bare W(110) surface, Ru atom (bonded to 4 C, and to 4 W of the surface) of intact adsorbed (benzene)(1,3-cyclohexadiene)ruthenium, coverage 0.88 per nm²
functional: r2SCAN ΔSCF on r2SCAN+rVV10 geometries
remark: not checked against measurements; partly dissociated, with a bond stretched by over 18%; less sure for a transition metal in a compound
core-level Ru 3d5/2 binding-energy shift (relative to Ru bonded to 10 C in gaseous Ru(C6H6)(chd), after adding the adsorbate-free surface's work function): -0.89 eV
initial-state part of the Ru 3d5/2 shift (relative to Ru bonded to 10 C in gaseous Ru(C6H6)(chd), after adding the adsorbate-free surface's work function): 1.62 eV
final-state (screening) part of the Ru 3d5/2 shift (relative to Ru bonded to 10 C in gaseous Ru(C6H6)(chd), after adding the adsorbate-free surface's work function): -2.51 eV